First-principles data

- amorphous SiO2 with a surface OH density of 4.1 nm⁻², Cl atom (in C3H8ClOSi; bonded to Si; accepting an H bond from O) of the adsorbed product of the step O-Si(nPr)Cl2* + H2O → O-Si(nPr)Cl(OH)* + HCl (earlier: Si(nPr)Cl3 binds at O-H and loses Cl as HCl), 0.69 nm⁻² coverage: r²SCAN ΔSCF on r²SCAN+rVV10 geometries (remark: not checked against measurements; one small patch, and a learned potential made the glass; the surface is metastable, as it has a lower form; the product may have lower forms) core-level Cl 2p3/2 binding-energy shift (relative to Cl bonded to Si in gaseous Si(nPr)Cl3) -0.57 eV, initial-state part of the Cl 2p3/2 shift (relative to Cl bonded to Si in gaseous Si(nPr)Cl3) 0.12 eV, final-state (screening) part of the Cl 2p3/2 shift (relative to Cl bonded to Si in gaseous Si(nPr)Cl3) -0.69 eV
- reaction Ru(PhEt)(chd)* → Ru(cyclo[C(CHCH3)CHCHCHCHCH])(chd)* + H* on Ru(0001) precovered with 5.0 H per nm², 1.59 nm² cell, PhEt: ethylbenzene, chd: 1,3-cyclohexadiene: harmonic transition-state theory on r²SCAN+rVV10//rev-vdW-DF2 (remark: the same calculation in rev-vdW-DF2 missed its lab check on clean surfaces' barriers; the search may have missed a lower arrangement of the layer; any barrier to entering the layer is left out; may be too fast, as any rise to the separated fragments isn't counted) log10 of the reaction probability per collision from the gas (300 °C, if the layer doesn't block it) 0.0